We ran DFT-LDA on BaCuAgO2 in C2/c (remark: doubtful: it includes the strain energy of another functional's geometry) and found that its energy of mixing ΔE_mix (reference states: BaCu₂O₂ and BaAg₂O₂, both in space group I41/amd) is -10.44 meV per atom.

We ran HSE06 hybrid DFT on Ag3 Ba2 Cu1 O4 in No. 12 (remark: doubtful: it includes the strain energy of another functional's geometry) and found that its energy of mixing ΔE_mix (reference states: BaCu₂O₂ and BaAg₂O₂, both in space group I41/amd) is -2.506 meV per atom.